[RPBE//rev-vdW-DF2] reaction Al(N(CH3)3)* → Al* + N(CH3)3* on Al/Cu-terminated η2-CuAl(001) (axes b < c < a): Ea from the adsorbed reactant = 0.68 eV
[optB88-vdW//rev-vdW-DF2] *PtF4 → *PtF3 + *F over Pt(111) (remark: the same calculation in rev-vdW-DF2 missed its lab check): Ea from the adsorbed reactant = 0.69 eV
[r²SCAN+rVV10//rev-vdW-DF2] elementary step RuO2* → RuO* + O* at the Al/Ru-terminated (110) surface of RuAl (remark: the same calculation in rev-vdW-DF2 missed its lab check; the slab's lower magnetic state isn't used): Ea from the adsorbed reactant = 0.42 eV, ETS relative to the gas-phase reactant = -5.33 eV
[rev-vdW-DF2] Ir(acac)(CO)2* → Ir(CH3C(O)CC(CH3)O)(CO)2* + H* on Ir(111) with an B precoverage of 23.0 per nm², 1.61 nm² cell, acac: acetylacetonate (remark: this method missed its lab check on clean surfaces' barriers; the layer has a lower arrangement that the search missed; the search may have missed a lower arrangement of the layer): Ea from the adsorbed reactant = 2.37 eV, ETS relative to the gas-phase reactant = -0.27 eV, ΔETS relative to the clean surface (gas-phase reference for both) = 1.70 eV